DFT results

Formula	Space group	System	Method	Remark	Result
Co5Ni2	C2/m	(001) slab, 10.8 Å slab	hybrid DFT (HSE06)	-	density of states within about 0.2 eV of the Fermi energy 0.353 states/eV per atom; spin polarization near EF -37.64 %; largest on-site spin moment 2.137 μB
WCuAl	P3112	(0001) slab, 4.2 Å slab	DFT (r2SCAN)	-	density of states within about 0.2 eV of the Fermi energy 0.947 states/eV per atom
Sr2AuCu	P21/m	(100) slab, 11.5 Å slab	DFT-LDA	-	density of states within about 0.2 eV of the Fermi energy 0.494 states/eV per atom
HfPtPdCu	I-4m2	(100) slab, 9.9 Å slab	DFT-LDA	-	density of states within about 0.2 eV of the Fermi energy 0.683 states/eV per atom
ZrTaC2	-	(010) slab, slab thickness of about 9 Å	DFT (PBEsol)	-	density of states within about 0.2 eV of the Fermi energy 0.198 states/eV per atom
ordered W0.75Mo0.25C	-	(100) slab, t_film ≈ 7 Å, surface ∥ parent {11-20}_hex, V replacing the outermost Mo	DFT (r2SCAN)	doubtful	density of states within about 0.2 eV of the Fermi energy 0.482 states/eV per atom
MgPtPdGe	F-43m	-	hybrid DFT (HSE06)	-	density of states within about 0.2 eV of the Fermi energy 0.355 states/eV per atom; average Fermi velocity 8.702 10⁵ m/s
Fr2WBr6	Fm-3m	(111) slab, 12.3 Å slab	r2SCAN+rVV10	-	density of states within about 0.2 eV of the Fermi energy 1.411 states/eV per atom
Gd2AgZn	P4/mmm	(110) slab, 5.1 Å slab	HISS	-	density of states within about 0.2 eV of the Fermi energy 0.657 states/eV per atom; spin polarization near EF 37.14 %; largest on-site spin moment 7.450 μB
TaWN	P4/nmm	-	rev-vdW-DF2	-	density of states within about 0.2 eV of the Fermi energy 0.259 states/eV per atom
ScNiCu	I4mm	(110) slab, 11.3 Å slab	HLE17	-	density of states within about 0.2 eV of the Fermi energy 0.645 states/eV per atom
Sc2CoAl4Ge2	I4/mmm	(100) slab, 4.0 Å slab	DFT (r2SCAN)	-	density of states within about 0.2 eV of the Fermi energy 0.666 states/eV per atom
Ti4TaAl5	P2/m	(110) surface, 10.3 Å film	DFT (r2SCAN)	-	density of states within about 0.2 eV of the Fermi energy 0.841 states/eV per atom
Si4CGe3	P3m1	-	r2SCAN+rVV10	-	density of states within about 0.2 eV of the Fermi energy 0.104 states/eV per atom
FePd5Cu6	Immm	(001) slab, 17.2 Å slab	GAM	-	density of states within about 0.2 eV of the Fermi energy 0.599 states/eV per atom; spin polarization near EF -48.49 %; largest on-site spin moment 3.287 μB
PdAuAg	C2	(100) surface, 4.6 Å film	DFT (PBEsol)	-	density of states within about 0.2 eV of the Fermi energy 0.472 states/eV per atom
CaCu2Si	R-3m	(10-10) slab, 3.5 Å slab	DFT-LDA	-	density of states within about 0.2 eV of the Fermi energy 0.366 states/eV per atom
SrMn2C2	I4/mmm	(100) surface, 3.5 Å film	optPBE-vdW	-	density of states within about 0.2 eV of the Fermi energy 0.504 states/eV per atom; spin polarization near EF 7.51 %; largest on-site spin moment 1.293 μB
Sc5RhGa4	P4/mmm	(110) slab, 9.3 Å slab	WC	-	density of states within about 0.2 eV of the Fermi energy 0.754 states/eV per atom
BaAgF6	R-3m	(11-20) slab, 7.5 Å slab	DFT (r2SCAN)	-	density of states within about 0.2 eV of the Fermi energy 0.279 states/eV per atom
Hf2ZnC	P63/mmc	(10-10) slab, 14.0 Å slab	DFT (r2SCAN)	-	density of states within about 0.2 eV of the Fermi energy 0.568 states/eV per atom
Zr2WVC4	R3m	-	DFT (PBEsol)	-	density of states within about 0.2 eV of the Fermi energy 0.399 states/eV per atom; VRH shear modulus G 178.8 GPa; Hill-averaged Young's modulus 444.1 GPa; elastic stiffness c11 505.5 GPa; elastic stiffness c12 140.2 GPa; elastic stiffness c13 203.5 GPa
TiTa2W2Mo4	C2/m	(001) slab, 13.4 Å slab	r2SCAN+SOC	-	density of states within about 0.2 eV of the Fermi energy 0.646 states/eV per atom
Ta2NbW3Mo6	Immm	(001) slab, 6.7 Å slab	DFT (PBEsol)	-	density of states within about 0.2 eV of the Fermi energy 1.042 states/eV per atom
TaPd2	I4/mmm	(001) slab, 12.5 Å slab	HSEsol	-	density of states within about 0.2 eV of the Fermi energy 0.409 states/eV per atom
ordered Ba2As0.5P0.5	P4/mmm	(101) slab, 13.2 Å slab	DFT (PBEsol)	-	density of states within about 0.2 eV of the Fermi energy 0.885 states/eV per atom
SrCaAg	C2/m	-	HISS	-	density of states within about 0.2 eV of the Fermi energy 0.599 states/eV per atom
TaPd	P4/nmm	(100) slab, 6.6 Å slab	DFT (PBEsol)	-	density of states within about 0.2 eV of the Fermi energy 1.293 states/eV per atom
Ta2NbAsP2	Amm2	-	hybrid DFT (HSE06)	-	density of states within about 0.2 eV of the Fermi energy 0.127 states/eV per atom
AgIn3	P-6m2	-	SCAN+rVV10	-	density of states within about 0.2 eV of the Fermi energy 0.419 states/eV per atom; average Fermi velocity 10.78 10⁵ m/s
NbCu2	-	(110) slab, approximately 10 Å thick, {100} in cubic notation, with ruthenium replacing the outermost copper	DFT (r2SCAN)	-	density of states within about 0.2 eV of the Fermi energy 0.804 states/eV per atom
V2Sn	I4/mmm	-	r2SCAN+rVV10	-	density of states within about 0.2 eV of the Fermi energy 0.633 states/eV per atom; average Fermi velocity 3.400 10⁵ m/s